When the reaction O-SiMe2(NMe2)* → O-SiHMe2* + MeN=CH2 (β-hydride elimination; following O-H* + SiMe2(NMe2)2 → O-SiMe2(NMe2)* + HNMe2; the grafted Si is bonded to one O of the surface) on α-cristobalite SiO2(101) with 4.9 single silanols per nm² (1.63 nm² cell) is calculated with r2SCAN+rVV10, the Bader charge of the reacting Si atom at the transition state is 3.02 e, the Bader charge of the reacting N atom at the transition state is -1.52 e, the Bader charge of the reacting C atom at the transition state is 0.70 e and the Bader charge of the reacting H atom at the transition state is -0.58 e.
When the reaction [C5H9O2]* + MoO2Cl2 → Cl* + [C5H9O2]MoO2Cl at a full inhibitor layer of pivalic acid (bound by tBuCOOH + NH2* → C5H9O2* + NH3; 3.4 per nm²) on amorphous Si3N4 with 4.3 NH2 and 4.3 NH per nm² (1.16 nm² cell) is calculated with r2SCAN+rVV10 (remark: an unconfirmed saddle; one patch of a glass that a learned potential made; the slab has a lower form), the Bader charge of the reacting Si atom at the transition state is 3.07 e, the Bader charge of the reacting O atom at the transition state is -1.27 e, the Bader charge of the reacting Mo atom at the transition state is 2.55 e and the Bader charge of the reacting Cl atom at the transition state is -0.58 e.